Y₄CoPd (001) [No. 15], 5.1 Å slab
functional: r2SCAN+rVV10
specific surface energy: 1.12 J/m^2